{"compound": "SrCuIrO6", "space_group": "No. 5", "method": "r²SCAN", "single-crystal elastic constant C46 [GPa]": -10.6}